Simulation summary

GaBNP (C2/m), two-dimensional crystal, 2 layers by LDA -> electron affinity (EA) 4.36 eV
(11-20)-oriented RuRh3Co2 surface (P3m1), 7.9 Å film by r²SCAN -> γ_surf 2.54 J/m²
MnRh3Ga2 (P-3m1), neutral Mn-on-Rh antisite (next to 6 Ga and 2 Mn), 36-atom cell by AM05 -> DOS within ~0.4 eV of E_F 0.420 states/eV per atom, spin polarisation near the Fermi level 10.62 %, total spin moment per cell 29.22 Bohr magnetons, largest single-site spin moment (m_max) 3.680 Bohr magnetons
Co2V2O7 (cobalt(II) pyrovanadate) (C2/m), (010) slab, 8.5 Å film by PBEsol -> DOS within ~0.2 eV of E_F 0.592 states/eV per atom, spin polarisation near the Fermi level -99.97 %, largest single-site spin moment (m_max) 2.455 Bohr magnetons
Zr5Mo (P-1) by SG4 -> DOS within ~0.4 eV of E_F 1.346 states/eV per atom
Ta2ZnBr2Cl4 (C2/m) by HSE06+D3(BJ) -> calculated bandgap 0.00 eV
Ga7P3As2Sb2 (Cm), V_P^0 (site 2 of 3), 42-atom cell by r²SCAN -> average outward relaxation of the first-neighbor shell around the defect -0.562 Å, maximum host-atom displacement 2.305 Å
(001)-oriented ordered VTa0.5Nb0.5O4 surface (Immm), 10.0 Å film by r²SCAN -> calculated bandgap 0.00 eV
(0001)-oriented Rh2Pt surface (P-3m1), 13.2 Å film by r²SCAN -> WF 5.21 eV
SrAg6Sn2 (P4/mmm), Pb_Ag (14-fold site), 1 in 24 by PBEsol -> DOS within ~0.4 eV of E_F 0.304 states/eV per atom
In3P2As (Pm) by r²SCAN -> calculated widest DOS gap near the Fermi level E_F 0.660 eV, calculated HOMO-LUMO energy gap ΔE_HL 0.660 eV
demicheleite-(Cl) (bismuth thiochloride), Pb_Bi, 1 in 8 by HLE17 -> calculated widest DOS gap near the Fermi level E_F 2.352 eV, calculated HOMO-LUMO energy gap ΔE_HL 0.000 eV; vs observed: undoped BiSCl (SbSI type, Pnma): band gap = 1.89 eV
(10-10)-oriented Cd3S2Se surface (P63mc), 7.3 Å film by HSE06 -> electron affinity (EA) 3.97 eV
C54 titanium disilicide (Fddd), Sb_Ti, 1 in 12 by HSE06 -> substitution energy E_sub 5.76 eV
Pt4BiSb3As4 (R3) by HSE06 -> DOS within ~0.4 eV of E_F 0.081 states/eV per atom
Hf4Mn2FeCo5 (C2/m) by r²SCAN -> DOS within ~0.4 eV of E_F 0.681 states/eV per atom, spin polarisation near the Fermi level -27.60 %, largest single-site spin moment (m_max) 2.900 Bohr magnetons
Ti3InS6 (P-3m1), As_S (site 1 of 3), 1 in 18 by HSE06 -> DOS within ~0.4 eV of E_F 0.247 states/eV per atom
(001)-oriented RuNi4 surface (Immm), 6.2 Å film by PBEsol -> DOS within ~0.2 eV of E_F 1.258 states/eV per atom
niobium trisulphide-I (P-1) by PBEsol+DMFT -> maximum long-time d-shell magnetic moment in the paramagnetic phase 0.061 Bohr magnetons, largest instantaneous d-electron local moment 1.626 Bohr magnetons
double perovskite La2ZnPtO6 by vdW-DF -> calculated direct band gap 1.800 eV
BiGaSnTe (R3m), Ga_Bi^0, 28-atom cell by HSE06+D3(BJ) -> DOS within ~0.4 eV of E_F 0.048 states/eV per atom
AuAg4In (P3m1), (11-20) surface, 4.4 Å film by r²SCAN (remark: doubtful) -> DOS within ~0.2 eV of E_F 0.335 states/eV per atom
5H-CaAlSi, Sn_Si (site 3 of 3), 1 in 20 by MS-B86bl (remark: doubtful: it includes the strain energy of another functional's geometry) -> substitution energy E_sub 0.20 eV
Li2PbGeCl6 (R3), Ga_Ge, 1 in 4 by HSE06 (remark: doubtful) -> calculated widest DOS gap near the Fermi level E_F 1.651 eV